Calculated properties

oxidation of the Si–H bond in the SiGe cluster model SiH(GeH3)(OH)–H by H2O2 in aqueous solution, with 3 extra water molecules treated explicitly, 1 mol L⁻¹ etchant, oxidation via a multistep mechanism
functional: PBE0-D3(BJ)/SMD//B3LYP-D4
remark: this method missed its lab check; in ωB97M-V/SMD it lies below a neighboring minimum, so is no barrier from that side
G(TS1) − ΣG(isolated reactants) at 25 °C (Si–O bond formation and 2 H transfers): 70.2 kJ mol⁻¹

acid-hydrolytic breaking of the Si-H bond of Si(SiH3)F2-H by H3O⁺ in water, a cluster representing silicon, microsolvated by 3 extra waters, 1 mol/L etchant, associative route
functional: LC-ωPBE-D3(BJ)/SMD//B3LYP-D4
remark: this method missed its lab check; no saddle was found, so a constrained structure stands in for it; probably too high, as the hydronium must stay beside the bond
ΔG_TS1 relative to the sum of the isolated reactants (Si–O bond making, T = 25 °C): 54.7 kJ mol⁻¹

Ge–Ge bond scission by NH2O⁻ in water for the germanium model cluster GeH(GeH3)2–GeH3, 3 extra explicit H2O, [etchant] = 1 M, direct route, no adduct
functional: LC-ωPBE-D3(BJ)/SMD//B3LYP-D4
remark: this method missed its lab check; no saddle was found, so a constrained structure stands in for it; in ωB97M-V/SMD it lies below a neighboring minimum, so is no barrier from that side
relative Gibbs free energy of TS1 (Ge-O bond making, Ge-Ge bond breaking, 25 °C, separated reactants = 0): 95.8 kJ mol⁻¹

aqueous Sc(OH)2(H2O)-NHSc(OH)2(H2O) + HF + H3O⁺ reaction (Sc–N cleavage, ScN cluster model), 3 additional explicit water molecules, 1 M preassociated etchant, incoming ligand binds to the metal first
functional: PBE0-D3(BJ)/SMD//B3LYP-D4
remark: this method missed its lab check; includes the metal's uptake of water; the metal may hold too few waters; forms with a further bridge, which can be much lower, were left out
ΔG_TS1 relative to the sum of the isolated reactants (Sc–F bond making, T = 25 °C): -118.2 kJ mol⁻¹
Gibbs free energy of TS2 (Sc–N bond cleavage with H transfer) relative to the separated reactants at 25 °C: -130.5 kJ mol⁻¹
relative free energy of the product complex (PC) at 25 °C, with the sum of the isolated reactants set to zero: -237.5 kJ mol⁻¹

Si-Si bond oxidation in an aqueous medium with HO2⁻ as the oxidant (silicon represented by a SiH2(SiH3)-SiH3 cluster), with 2 extra water molecules treated explicitly, 1 mol L⁻¹ etchant, oxidation via a multistep mechanism
functional: ωB97M-V/C-PCM//B3LYP-D4
remark: this method missed its lab check; the vibrations don't confirm a saddle
ΔG_TS1 relative to the sum of the isolated reactants (Si–O bond making, T = 25 °C): 29.4 kJ mol⁻¹

aqueous cleavage of the Si-O bond of Si(SiH3)3-OH (a cluster model of silicon) by acid hydrolysis with H3O⁺, microsolvated by 3 extra waters, 1 mol/L etchant, associative route
functional: ωB97M-V/C-PCM//B3LYP-D4
remark: this method missed its lab check; no saddle was found, so a constrained structure stands in for it; in ωB97M-V/SMD it lies below a neighboring minimum, so is no barrier from that side; probably too high, as the hydronium must stay beside the bond
ΔG_TS1 relative to the sum of the isolated reactants (Si–O bond making, T = 25 °C): 66.8 kJ mol⁻¹

the aqueous oxidation of the Si-C bond of Si(OSiH3)(OH)2-CH3 (a cluster model of a low-k organosilicate) by H2O2, 3 further explicit waters, etchant at 1 mol/L, multistep oxidation
functional: ωB97M-V/SMD//B3LYP-D4
remark: this method missed its lab check; in ωB97M-V/SMD it lies below a neighboring minimum, so is no barrier from that side
G(TS1) − ΣG(isolated reactants) at 25 °C (Si–O bond formation and 2 H transfers): 97.2 kJ mol⁻¹

aqueous-phase scission of the indium–arsenic bond in In(OH)2(H2O)-AsH2 (a molecular model for InAs) by the OH⁻ ion, hydrolysis in 1 M etchant with 2 extra explicit solvent waters
functional: r2SCAN-D4/SMD//B3LYP-D4
remark: this method missed its lab check; no saddle was found, so a constrained structure stands in for it; includes the metal's uptake of water; the metal may hold too few waters
free energy ΔG at 25 °C of the first activated complex, in which In-O forms as In-As breaks, taking the separated reactants as zero: 56.9 kJ mol⁻¹

aqueous oxidation of the Si-Si bond of SiH3-SiH3 (a cluster model of silicon) by H2O2 with HCl, +3 explicit H2O, [preassociated etchant] = 1 M, stepwise oxidation
functional: PBE0-D3(BJ)/SMD//B3LYP-D4
remark: this method missed its lab check; the vibrations don't confirm a saddle
ΔG_TS1 relative to the sum of the isolated reactants (Si–O bond making, T = 25 °C): 136.5 kJ mol⁻¹

breaking of the Al-O bond in [Al(OH)3-OSi(OH)3]⁻ (a model cluster for aluminum silicate) by HCl in aqueous solution, 3 additional explicit water molecules, 1 M preassociated etchant, incoming ligand binds to the metal first
functional: ωB97M-V/SMD//B3LYP-D4
remark: this method missed its lab check; includes the metal's uptake of water; the metal may hold too few waters; forms with a further bridge, which can be much lower, were left out
relative Gibbs energy of TS1 (Al-Cl bond forming and H transfer, 25 °C, separated reactants taken as zero): 13.7 kJ mol⁻¹

the aqueous cleavage of the Ge-O bond of Ge(OH)F2-OGe(OH)3 (a cluster model of GeO2) by HF2⁻, 3 further explicit waters, etchant at 1 mol/L, associative path
functional: r2SCAN-D4/SMD//B3LYP-D4
remark: this method missed its lab check; no saddle was found, so a constrained structure stands in for it
ΔG_TS1 relative to the sum of the isolated reactants (Ge–O bond making, T = 25 °C): -2.1 kJ mol⁻¹

cleavage of the Ge-Ge linkage in the Ge cluster model Ge(GeH3)2(OH)-GeH3 by aqueous HF together with H3O⁺, 3 additional explicit water molecules, 1 M preassociated etchant, associative pathway
functional: r2SCAN-D4/SMD//B3LYP-D4
remark: this method missed its lab check; a structure keeps a stray imaginary mode
relative Gibbs energy of TS1 (Ge-F bond forming and H transfer, 25 °C, separated reactants taken as zero): 23.2 kJ mol⁻¹

hydrolytic cleavage of the germanium–oxygen bond of the SiGe model compound GeH(SiH3)2-OH by H2O in an aqueous medium, +3 explicit H2O, pure H2O, associative
functional: ωB97M-V/SMD//B3LYP-D4
remark: this method missed its lab check; in ωB97M-V/SMD it lies below a neighboring minimum, so is no barrier from that side
G(TS1) − ΣG(isolated reactants) at 25 °C (Ge–O bond formation and 2 H transfers): 100.2 kJ mol⁻¹
ΔG_TS2 (Ge-O breaking + 2 H transfers, T = 25 °C, relative to the free reactants): 100.1 kJ mol⁻¹

oxidation of the Ge–Ge bond in the germanium cluster model GeH(OH)2–GeH3 by ClO⁻ in aqueous solution, with 3 extra water molecules treated explicitly, 1 mol L⁻¹ etchant, oxidation via a multistep mechanism
functional: r2SCAN-D4/SMD//B3LYP-D4
remark: this method missed its lab check; no saddle was found, so a constrained structure stands in for it; in ωB97M-V/SMD it lies below a neighboring minimum, so is no barrier from that side
ΔG_TS1 relative to the sum of the isolated reactants (Ge–O bond making, T = 25 °C): 31.2 kJ mol⁻¹

attack of F⁻(aq) that cleaves the Ge–O linkage in GeF3–OSi(OH)3 (a molecular model of germanium silicate), microsolvated by 3 extra waters, 1 mol/L etchant, associative route
functional: LC-ωPBE-D3(BJ)/SMD//B3LYP-D4
remark: this method missed its lab check; no saddle was found, so a constrained structure stands in for it; in ωB97M-V/SMD it lies below a neighboring minimum, so is no barrier from that side
ΔG_TS1 relative to the sum of the isolated reactants (Ge–F bond making, T = 25 °C): 12.3 kJ mol⁻¹

the aqueous cleavage of the Ge-O bond of Ge(OH)3-OGe(OH)3 (a cluster model of GeO2) by water, 4 further explicit waters, in pure water, associative path
functional: LC-ωPBE-D3(BJ)/SMD//B3LYP-D4
remark: this method missed its lab check; in ωB97M-V/SMD it lies below a neighboring minimum, so is no barrier from that side
ΔG_TS1 relative to the sum of the isolated reactants (Ge–O bond making, T = 25 °C): 27.2 kJ mol⁻¹
ΔG‡(TS2, H transfer) measured from the separated reactants at 25 °C: 43.4 kJ mol⁻¹
Gibbs free energy change at 25 °C from the isolated reactants to the third transition state (transfer of hydrogen): 43.8 kJ mol⁻¹
relative Gibbs energy of TS4 (Ge-O bond breaking, 25 °C, separated reactants set to zero): 32.5 kJ mol⁻¹

the aqueous cleavage of the Si-H bond of SiH(SiH3)(OH)-H (a cluster model of silicon) by HF, 3 further explicit waters, etchant at 1 mol/L, associative path
functional: r2SCAN-D4/SMD//B3LYP-D4
remark: this method missed its lab check; in ωB97M-V/SMD it lies below a neighboring minimum, so is no barrier from that side
G(TS1) − ΣG(isolated reactants) at 25 °C (Si–F bond formation and 2 H transfers): 47.6 kJ mol⁻¹

Sn-O scission by HCl(aq) in Sn(CH3)2(OH)-OSn(OH)2CH3 (Sn-oxo resist cluster model), 3 additional explicit water molecules, 1 M preassociated etchant, incoming ligand binds to the metal first
functional: ωB97M-V/C-PCM//B3LYP-D4
remark: this method missed its lab check; the vibrations don't confirm a saddle; includes the metal's uptake of water; the metal may hold too few waters; forms with a further bridge, which can be much lower, were left out
ΔG_TS1 relative to the sum of the isolated reactants (Sn–Cl bond making, T = 25 °C): -42.8 kJ mol⁻¹

aqueous oxidation of the Si-As bond of SiH2(OH)-AsH2 (a cluster model of arsenic-doped silicon) by H2O2 with HCl, +3 explicit H2O, [preassociated etchant] = 1 M, stepwise oxidation
functional: LC-ωPBE-D3(BJ)/SMD//B3LYP-D4
remark: this method missed its lab check; no saddle was found, so a constrained structure stands in for it
ΔG_TS1 relative to the sum of the isolated reactants (Si–O bond making, T = 25 °C): 46.2 kJ mol⁻¹

Si–Si bond of the Si cluster SiHF2–SiH3 oxidized by aqueous H2O2 in the presence of F⁻, +3 explicit H2O, [preassociated etchant] = 1 M, stepwise oxidation
functional: LC-ωPBE-D3(BJ)/SMD//B3LYP-D4
remark: this method missed its lab check; no saddle was found, so a constrained structure stands in for it
ΔG_TS1 relative to the sum of the isolated reactants (Si–O bond making, T = 25 °C): 16.9 kJ mol⁻¹

aqueous cleavage of the Si-H bond of SiF3-H by F⁻ with NH4⁺, 3 additional explicit water molecules, 1 M preassociated etchant, associative pathway
functional: r2SCAN-D4/SMD//B3LYP-D4
remark: this method missed its lab check; no saddle was found, so a constrained structure stands in for it; in ωB97M-V/SMD it lies below a neighboring minimum, so is no barrier from that side
ΔG_TS1 relative to the sum of the isolated reactants (Si–F bond making, T = 25 °C): 25.0 kJ mol⁻¹

the aqueous cleavage of the Si-O bond of Si(OH)-O at a corner of the cube Si8O12, whose other corners bear H (a cluster model of SiO2) by water (helped by H3PO4), 3 further explicit waters, etchant at 1 mol/L, associative path
functional: ωB97M-V/SMD//B3LYP-D4
remark: this method missed its lab check; in ωB97M-V/SMD it lies below a neighboring minimum, so is no barrier from that side
G(TS1) − ΣG(isolated reactants) at 25 °C (Si–O bond formation and 2 H transfers): 86.2 kJ mol⁻¹

Sn(OH)3-OZn(OH)(H2O)2 cluster (model of an In-, Ga-, Zn- or Sn-based oxide such as IGZO or ITO) undergoing Sn-O bond cleavage by HCl in aqueous solution, 3 additional explicit water molecules, 1 M preassociated etchant, incoming ligand binds to the metal first
functional: r2SCAN-D4/SMD//B3LYP-D4
remark: this method missed its lab check; includes the metal's uptake of water; the metal may hold too few waters; forms with a further bridge, which can be much lower, were left out
ΔG_TS1 relative to the sum of the isolated reactants (Sn–Cl bond making, T = 25 °C): -117.8 kJ mol⁻¹
relative free energy of the product complex (PC) at 25 °C, with the sum of the isolated reactants set to zero: -130.6 kJ mol⁻¹

aqueous cleavage of the Si-O bond of Si(CH3)2-O in the ring Si(CH3)2O(SiH2O) (a cluster model of a low-k organosilicate) by water (helped by H3PO4), microsolvated by 3 extra waters, 1 mol/L etchant, associative route
functional: PBE0-D3(BJ)/SMD//B3LYP-D4
remark: this method missed its lab check; in ωB97M-V/SMD it lies below a neighboring minimum, so is no barrier from that side
ΔG_TS1 relative to the sum of the isolated reactants (Si–O bond making, T = 25 °C): 32.8 kJ mol⁻¹

aqueous reaction in which water, with the aid of HF, breaks the Si-Br bond on post-halogen-etch silicon (modeled as the cluster Si(SiH3)3-Br), microsolvated by 3 extra waters, 1 mol/L etchant, associative route
functional: r2SCAN-D4/SMD//B3LYP-D4
remark: this method missed its lab check; no saddle was found, so a constrained structure stands in for it
ΔG_TS1 relative to the sum of the isolated reactants (Si–O bond making, T = 25 °C): 37.8 kJ mol⁻¹

aqueous oxidation of the Ge-Ge bond of GeH-Ge at a corner of a ten-atom cage cut from germanium and capped with H, as on a (111) face (a cluster model of germanium) by HO2⁻, with 3 extra water molecules treated explicitly, 1 mol L⁻¹ etchant, oxidation via a multistep mechanism
functional: ωB97M-V/C-PCM//B3LYP-D4
remark: this method missed its lab check; no saddle was found, so a constrained structure stands in for it; in ωB97M-V/SMD it lies below a neighboring minimum, so is no barrier from that side
ΔG_TS1 relative to the sum of the isolated reactants (Ge–O bond making, T = 25 °C): 93.2 kJ mol⁻¹

Si–O bond cleavage by aqueous H2PO4⁻ in the low-k organosilicate cluster model Si(CH3)2(OH)-OSi(OH)3, microsolvated by 3 extra waters, 1 mol/L etchant, associative route
functional: PBE0-D3(BJ)/SMD//B3LYP-D4
remark: this method missed its lab check; in ωB97M-V/SMD it lies below a neighboring minimum, so is no barrier from that side
relative Gibbs energy of TS1 (Si-O bond forming and H transfer, 25 °C, separated reactants taken as zero): 78.3 kJ mol⁻¹

hydrolytic cleavage of the germanium–silicon bond of the SiGe model compound GeH2(SiH3)-SiH3 by H2O in an aqueous medium, microsolvated by 4 additional waters, in pure water, direct adduct-free channel
functional: LC-ωPBE-D3(BJ)/SMD//B3LYP-D4
remark: this method missed its lab check; a structure keeps a stray imaginary mode
Gibbs energy of the first transition state relative to the separated reactants (2 Ge-O bonds form and Ge-Si breaks, 25 °C): 209.0 kJ/mol

Br2-induced oxidation in water of the In–Sb linkage in an In(OH)2(H2O)–SbH2 cluster representing InSb, with 3 extra water molecules treated explicitly, 1 mol L⁻¹ etchant, oxidation via a multistep mechanism
functional: r2SCAN-D4/SMD//B3LYP-D4
remark: this method missed its lab check; no saddle was found, so a constrained structure stands in for it; includes the metal's uptake of water; the metal may hold too few waters
Gibbs energy of the first transition state relative to the separated reactants, Sb-Br forms and Br-Br breaks, 25 °C: 13.8 kJ mol⁻¹

the aqueous cleavage of the Ge-Si bond of GeH2(SiH3)-SiH3 (a cluster model of SiGe) by F⁻, 6 further explicit waters, etchant at 1 mol/L, direct path with no adduct
functional: LC-ωPBE-D3(BJ)/SMD//B3LYP-D4
remark: this method missed its lab check; no saddle was found, so a constrained structure stands in for it
free energy ΔG at 25 °C of the first activated complex, in which Ge-F forms as Ge-Si breaks, taking the separated reactants as zero: 174.9 kJ mol⁻¹
ΔG‡(TS2) with respect to the separated reactants for Ge–O bond formation at 25 °C: 177.8 kJ mol⁻¹

cleavage of Si(SiH3)F2-H at the Si-H bond by OH⁻ in the presence of N(CH3)4⁺ in aqueous solution, as a model of silicon, 3 additional explicit water molecules, 1 M preassociated etchant, associative pathway
functional: r2SCAN-D4/SMD//B3LYP-D4
remark: this method missed its lab check; no saddle was found, so a constrained structure stands in for it
relative Gibbs energy of TS1 (Si-O bond forming and H transfer, 25 °C, separated reactants taken as zero): 28.7 kJ mol⁻¹

reaction of the AlN model cluster Al(OH)2(H2O)-NHAl(OH)2(H2O) with HF2⁻ and NH4⁺ in water that breaks the Al–N bond, 3 additional explicit water molecules, 1 M preassociated etchant, incoming ligand binds to the metal first
functional: LC-ωPBE-D3(BJ)/SMD//B3LYP-D4
remark: this method missed its lab check; includes the metal's uptake of water; the metal may hold too few waters; forms with a further bridge, which can be much lower, were left out
ΔG_TS1 relative to the sum of the isolated reactants (Al–F bond making, T = 25 °C): 1.0 kJ mol⁻¹
ΔG(INT1) at 25 °C relative to separated reactants (scissile bond intact, incoming non-water ligand coordinated to the metal): -39.8 kJ mol⁻¹
ΔG‡(TS2) with respect to the separated reactants for Al–F bond formation at 25 °C: -14.3 kJ mol⁻¹
ΔG of the second intermediate vs. separated reactants (bond intact, new ligand other than H2O on the metal, 25 °C): -61.0 kJ mol⁻¹